Computed values

Calculations on the (101) surface of NiPo (space group P4/nmm) (no spin) with r²SCAN+rVV10 yield a surface energy of 0.4 J/m².

With DFT (r2SCAN), we obtain for the (131) face of La2Co3NiB4 (space group C222) (spin-paired calculation) a surface energy of 1.9 J/m².

Calculations on the (110) surface of Sr3ThFe4Sn12 (space group Pm-3n) with DFT (r2SCAN) yield a surface energy of 0.6 J/m².

With DFT (LDA), we obtain for the (110) face of Y12Fe5Pb (space group Immm) a surface energy of 1.2 J/m².

With DFT-PBEsol, we obtain for the (109) face of Y7Zn2H10 (space group I4/mmm) a surface energy of 1.1 J/m².

With r²SCAN+rVV10, we obtain for the (101) face of Cs2Ba3Bi4 (space group Pnma) a surface energy of 0.5 J/m².

Calculations on the (11-2) face of Sc3B4C (space group C2/m) with DFT (r2SCAN) yield a surface energy of 2.4 J/m².

With DFT (r2SCAN), we obtain for the (11-1) surface of Ag2MgZrO4 (space group P2/m) a surface energy of 0.8 J/m².

With DFT (r2SCAN), we obtain for the (211) face of B2 ruthenium monosilicide a surface energy of 2.0 J/m².

With DFT (r2SCAN), we obtain for the (301) face of Ca3Zn2S5 (space group Pnma) a surface energy of 0.9 J/m².

Calculations on the (10-12) face of Hf2Mn3Si (space group P63/mmc) with DFT (r2SCAN) yield a surface energy of 2.3 J/m².

Calculations on the (11-1) surface of FeNi3GaGe3 (space group Pm) with DFT-PBEsol yield a surface energy of 1.5 J/m².

With DFT (r2SCAN), we obtain for the (001) face of ScNb3Mn4Be4 (space group Pmm2) a surface energy of 2.0 J/m².

Calculations on the (0001) surface of La2Be2GeSi (space group P-6m2) with DFT (r2SCAN) yield a surface energy of 1.5 J/m².

Calculations on the (20-21) face of PtHg (space group P6/mmm) with DFT (r2SCAN) yield a surface energy of 1.0 J/m².

With DFT (r2SCAN), we obtain for the (11-22) face of YPtAl (space group P-6m2) (remark: perhaps lowered by a distortion) a surface energy of 1.3 J/m².

With DFT (r2SCAN), we obtain for the (201) face of LiB3O5 (LBO) (space group P21) a surface energy of 0.5 J/m².

Calculations on the (311) face of TlAgCd6O8 (space group Fm-3m) with DFT (r2SCAN) yield a surface energy of 1.0 J/m².

Calculations on the (110) face of Li8Au (space group I4/mmm) with DFT (r2SCAN) yield a surface energy of 0.5 J/m².

With DFT (r2SCAN), we obtain for the (111) face of ordered Ta0.125Nb0.875Mn2Sn (space group F-43m) a surface energy of 1.4 J/m².

With DFT (r2SCAN), we obtain for the (101) face of LiBC (lithium borocarbide) (space group I41md) a surface energy of 1.2 J/m².

Calculations on the (010) face of InMo3F12 (space group P21/c) with DFT (r2SCAN) yield a surface energy of 1.0 J/m².

Calculations on the (20-21) surface of MoMnRh6 (space group P-6m2) with r²SCAN+rVV10 yield a surface energy of 2.8 J/m².

With DFT (r2SCAN), we obtain for the (10-14) face of calcite-type aluminium orthoborate (space group R-3c) a surface energy of 1.1 J/m².